phosphorus–osmium neutral-atom pair in isolation, lowest-energy state found, with respect to the isolated atoms; scalar-relativistic LDA (remark: not checked against measurements); two-body interaction energy at 0.25 Å separation: 10533.2 eV; two-body interaction energy at 0.3 Å separation: 6717.2 eV; two-body interaction energy at 0.35 Å separation: 4499.6 eV; two-body interaction energy at 0.4 Å separation: 3122.3 eV; two-body interaction energy at 0.45 Å separation: 2209.0 eV; two-body interaction energy at 0.5 Å separation: 1588.6 eV
hydroxylated monoclinic ZrO2(-111), with 4.5 bridging OH per nm², Zr atom (in C9H24N3Zr; bonded to 3 N, and to 2 O of the surface) of the adsorbed product of the step O-H* + Zr(NEtMe)4 → O-Zr(NEtMe)3* + HNEtMe, coverage 0.75 per nm²; r2SCAN ΔSCF on r2SCAN+rVV10 geometries (remark: its lab check passed, but had no case like this; its calibration, in a metal, may not carry over; the product may have lower forms; less sure for a transition metal in a compound); Zr 3d5/2 BE (vs. E$_{vac}$ of the adsorbate-free surface, one-point calibration to experiment): 185.27 eV
adlayer of C$_{6}$H$_{6}$ on the Si termination of Mo$_{3}$Si(110), slab area 2.03 × 10⁻¹⁴ cm² per cell; rev-vdW-DF2 (remark: not checked against measurements); average adsorption energy per adsorbate at a coverage of 3.4 nm⁻² (negative if bound): -0.54 eV
near-interface oxygen vacancy in a-HfO$_{2}$/a-InGaZn$_{4}$O$_{7}$, z = 3.1 Å into a-HfO$_{2}$ (z = 0 at interface 2), bonding neighbors: 3 Hf, 1 Zn, E$_{F}$ = 0 at the a-InGaZn$_{4}$O$_{7}$ VBM, O$_{2}$ molecules as chemical potential reference; r²SCAN (remark: one site in one model; a nearby site is lower; a lower state of another sort isn't counted; not converged with the cell's size; a lower structure may be missing; not checked against measurements); formation energy of the +2 charge state: 0.03 eV
atomic O adsorbed on bare tetragonal W2N(001), of the β-Mo2N type, surface coverage 0.68 /nm²; r2SCAN+rVV10 (remark: this method missed its lab check; the surface is metastable, as it has a lower form); E$_{ads}$ (negative for stable adsorption): -6.69 eV; adsorption energy E$_{ads}$, with ½ E(O$_{2}$) as the adsorbate reference: -3.86 eV
BF$_{3}$ on a-Si$_{3}$N$_{4}$ with 4.3 NH$_{2}$ and 4.3 NH per nm², molecular adsorption, coverage 0.86 nm⁻²; r2SCAN+rVV10 (remark: one small patch, and a learned potential made the glass; the surface is metastable, as it has a lower form); shortest B-N bond length between adsorbate and surface: 1.63 Å; largest Δr(B–F) upon adsorption: 0.078 Å
4H-carborundum, O interstitial defect paired with a N atom occupying a C lattice site, 4H polytype, charge +1, on the C site with 4 Si at 1.88 to 1.90 Å, atom: N with 4 Si at 1.82 to 2.03 Å and 1 O at 2.25 Å, part of the defect; r²SCAN; ground-state partial charge on nitrogen from Bader analysis: -2.28 e
wurtzite GaN with 25% B on the cation sublattice, zero stress, one Ga$_{36}$B$_{12}$N$_{48}$ SQS supercell, coherent switching path through the planar layered-hexagonal structure; HSE06 on r2SCAN+rVV10 geometries; computed bandgap (at the transition state): 3.42 eV